r2SCAN with semicore states gives melt-quenched amorphous InGaZnO4 (quench rate 3 K/ps) (defect-free) (remark: such values missed their lab check; a learned potential made the glass) an average magnitude of the ¹⁷O quadrupole coupling constant C_Q (mean of 7 melt-quenched structures) of 3.64 MHz, a ¹⁷O ⟨abs(C_Q)⟩ (min over 7 quenched cells) of 3.33 MHz, a highest per-sample mean magnitude of the ¹⁷O nuclear quadrupole coupling constant C_Q across 7 quenched samples of 3.85 MHz, a scatter (1σ) of the mean size of the quadrupole coupling C_Q of ¹⁷O (over 7 quenched samples) of 0.16 MHz, a mean size of the quadrupole coupling C_Q of ⁶⁷Zn (mean over 7 quenched samples) of 22.5 MHz and a mean size of the quadrupole coupling C_Q of ⁶⁷Zn (lowest of 7 quenched samples) of 21.3 MHz.
r2SCAN with semicore states predicts that the 81 O atoms in a-InZnO (In:Zn = 1:3) (defect-free, quenched sample 4) (remark: such values missed their lab check; a learned potential made the glass) has a mean absolute ¹⁷O quadrupolar coupling constant C_Q over all sites of 2.37 MHz, a mean abs(C_Q) of ¹⁷O (6 sites, O–metal CN = 3) of 3.64 MHz, a mean abs(C_Q) of ¹⁷O (71 sites, O–metal CN = 4) of 2.29 MHz and a mean abs(C_Q) of ¹⁷O (4 sites, O–metal CN = 5) of 1.92 MHz.
HSE06 on r2SCAN geometries gives amorphous In-Ga-Zn oxide (In:Ga:Zn = 3:1:2) (defect-free) (remark: such values missed their lab check; a learned potential made the glass) an average magnitude of the ¹⁷O quadrupole coupling constant C_Q (mean of 7 melt-quenched structures) of 3.38 MHz, a ¹⁷O ⟨abs(C_Q)⟩ (min over 7 quenched cells) of 3.09 MHz, a highest per-sample mean magnitude of the ¹⁷O nuclear quadrupole coupling constant C_Q across 7 quenched samples of 3.65 MHz, a scatter (1σ) of the mean size of the quadrupole coupling C_Q of ¹⁷O (over 7 quenched samples) of 0.19 MHz, a mean size of the quadrupole coupling C_Q of ⁶⁷Zn (mean over 7 quenched samples) of 20.8 MHz and a mean size of the quadrupole coupling C_Q of ⁶⁷Zn (lowest of 7 quenched samples) of 18.6 MHz.
r2SCAN with semicore states gives the 108 O atoms in amorphous In-Ga oxide (In:Ga = 1:1) (defect-free, quenched sample 1) (remark: such values missed their lab check; a learned potential made the glass) a mean absolute ¹⁷O quadrupolar coupling constant C_Q over all sites of 4.12 MHz, a mean abs(C_Q) of ¹⁷O (68 sites, O–metal CN = 3) of 4.99 MHz and a mean abs(C_Q) of ¹⁷O (40 sites, O–metal CN = 4) of 2.63 MHz.
DFT (r2SCAN) predicts that the 108 O atoms in amorphous form of Ga2O3 (defect-free, quenched sample 2) (remark: such values missed their lab check; a learned potential made the glass) has a mean absolute ¹⁷O quadrupolar coupling constant C_Q over all sites of 4.98 MHz, a mean abs(C_Q) of ¹⁷O (3 sites, O–metal CN = 2) of 5.39 MHz, a mean abs(C_Q) of ¹⁷O (93 sites, O–metal CN = 3) of 5.29 MHz and a mean abs(C_Q) of ¹⁷O (12 sites, O–metal CN = 4) of 2.52 MHz.
r2SCAN with semicore states gives amorphous In-Ga-Zn oxide (In:Ga:Zn = 1:1:2) (defect-free) (remark: such values missed their lab check; a learned potential made the glass) an average magnitude of the ¹⁷O quadrupole coupling constant C_Q (mean of 6 melt-quenched structures) of 3.51 MHz, a ¹⁷O ⟨abs(C_Q)⟩ (min over 6 quenched cells) of 3.29 MHz, a highest per-sample mean magnitude of the ¹⁷O nuclear quadrupole coupling constant C_Q across 6 quenched samples of 3.67 MHz, a scatter (1σ) of the mean size of the quadrupole coupling C_Q of ¹⁷O (over 6 quenched samples) of 0.12 MHz, a mean size of the quadrupole coupling C_Q of ⁶⁷Zn (mean over 6 quenched samples) of 22.9 MHz and a mean size of the quadrupole coupling C_Q of ⁶⁷Zn (lowest of 6 quenched samples) of 20.7 MHz.
r2SCAN with semicore states gives the 84 O atoms in amorphous InGaZnO_x (In/Ga/Zn molar ratio 1/1/4) (defect-free, quenched sample 4) (remark: such values missed their lab check; a learned potential made the glass) a mean absolute ¹⁷O quadrupolar coupling constant C_Q over all sites of 3.07 MHz, a mean abs(C_Q) of ¹⁷O (23 sites, O–metal CN = 3) of 4.62 MHz and a mean abs(C_Q) of ¹⁷O (61 sites, O–metal CN = 4) of 2.48 MHz.
r2SCAN with semicore states predicts that amorphous InGaZnO_x (In/Ga/Zn molar ratio 1/3/2) (defect-free) (remark: such values missed their lab check; a learned potential made the glass) has an average magnitude of the ¹⁷O quadrupole coupling constant C_Q (mean of 6 melt-quenched structures) of 4.22 MHz, a ¹⁷O ⟨abs(C_Q)⟩ (min over 6 quenched cells) of 3.91 MHz, a highest per-sample mean magnitude of the ¹⁷O nuclear quadrupole coupling constant C_Q across 6 quenched samples of 4.43 MHz, a scatter (1σ) of the mean size of the quadrupole coupling C_Q of ¹⁷O (over 6 quenched samples) of 0.18 MHz, a mean size of the quadrupole coupling C_Q of ⁶⁷Zn (mean over 6 quenched samples) of 22.6 MHz and a mean size of the quadrupole coupling C_Q of ⁶⁷Zn (lowest of 6 quenched samples) of 20.5 MHz.
r2SCAN with semicore states predicts that the 102 O atoms in amorphous In-Ga-Zn oxide (In:Ga:Zn = 1:4:1) (defect-free, quenched sample 2) (remark: such values missed their lab check; a learned potential made the glass) has a mean absolute ¹⁷O quadrupolar coupling constant C_Q over all sites of 4.47 MHz, a mean abs(C_Q) of ¹⁷O (74 sites, O–metal CN = 3) of 5.02 MHz and a mean abs(C_Q) of ¹⁷O (27 sites, O–metal CN = 4) of 2.95 MHz.
r2SCAN with semicore states gives the 90 O atoms in amorphous InGaZnO_x (In/Ga/Zn molar ratio 5/1/6) (defect-free, quenched sample 4) (remark: such values missed their lab check; a learned potential made the glass) a mean absolute ¹⁷O quadrupolar coupling constant C_Q over all sites of 3.05 MHz, a mean abs(C_Q) of ¹⁷O (23 sites, O–metal CN = 3) of 4.43 MHz and a mean abs(C_Q) of ¹⁷O (65 sites, O–metal CN = 4) of 2.61 MHz.
r2SCAN with semicore states predicts that the 108 O atoms in a-InGaO (In:Ga = 1:2) (defect-free, quenched sample 2) (remark: such values missed their lab check; a learned potential made the glass) has a mean absolute ¹⁷O quadrupolar coupling constant C_Q over all sites of 4.49 MHz, a mean abs(C_Q) of ¹⁷O (82 sites, O–metal CN = 3) of 5.10 MHz and a mean abs(C_Q) of ¹⁷O (24 sites, O–metal CN = 4) of 2.33 MHz.
r2SCAN with semicore states gives amorphous InGaZnO_x (In/Ga/Zn molar ratio 2/2/1) (defect-free) (remark: such values missed their lab check; a learned potential made the glass) an average magnitude of the ¹⁷O quadrupole coupling constant C_Q (mean of 8 melt-quenched structures) of 3.97 MHz, a ¹⁷O ⟨abs(C_Q)⟩ (min over 8 quenched cells) of 3.70 MHz, a highest per-sample mean magnitude of the ¹⁷O nuclear quadrupole coupling constant C_Q across 8 quenched samples of 4.12 MHz, a scatter (1σ) of the mean size of the quadrupole coupling C_Q of ¹⁷O (over 8 quenched samples) of 0.15 MHz, a mean size of the quadrupole coupling C_Q of ⁶⁷Zn (mean over 8 quenched samples) of 21.1 MHz and a mean size of the quadrupole coupling C_Q of ⁶⁷Zn (lowest of 8 quenched samples) of 18.1 MHz.
DFT (r2SCAN) predicts that the 78 O atoms in a-InZnO (In:Zn = 1:5) (defect-free, quenched sample 2) (remark: such values missed their lab check; a learned potential made the glass) has a mean absolute ¹⁷O quadrupolar coupling constant C_Q over all sites of 2.32 MHz, a mean abs(C_Q) of ¹⁷O (73 sites, O–metal CN = 4) of 2.31 MHz and a mean abs(C_Q) of ¹⁷O (4 sites, O–metal CN = 5) of 1.98 MHz.
DFT (r2SCAN) predicts that the 99 O atoms in amorphous In-Ga-Zn oxide (In:Ga:Zn = 1:2:1) (defect-free, quenched sample 3) (remark: such values missed their lab check; a learned potential made the glass) has a mean absolute ¹⁷O quadrupolar coupling constant C_Q over all sites of 4.03 MHz, a mean abs(C_Q) of ¹⁷O (61 sites, O–metal CN = 3) of 4.89 MHz and a mean abs(C_Q) of ¹⁷O (38 sites, O–metal CN = 4) of 2.64 MHz.
LAK on r2SCAN geometries predicts that the 91 O atoms in amorphous InGaZnO_x (In/Ga/Zn molar ratio 2/1/2) (defect-free, quenched sample 2) (remark: such values missed their lab check; a learned potential made the glass) has a mean absolute ¹⁷O quadrupolar coupling constant C_Q over all sites of 2.86 MHz, a mean abs(C_Q) of ¹⁷O (29 sites, O–metal CN = 3) of 4.26 MHz and a mean abs(C_Q) of ¹⁷O (61 sites, O–metal CN = 4) of 2.21 MHz.
HSE06 on r2SCAN geometries predicts that the 98 O atoms in amorphous In-Ga-Zn oxide (In:Ga:Zn = 3:1:1) (defect-free, quenched sample 4) (remark: such values missed their lab check; a learned potential made the glass) has a mean absolute ¹⁷O quadrupolar coupling constant C_Q over all sites of 3.49 MHz, a mean abs(C_Q) of ¹⁷O (42 sites, O–metal CN = 3) of 4.62 MHz and a mean abs(C_Q) of ¹⁷O (56 sites, O–metal CN = 4) of 2.63 MHz.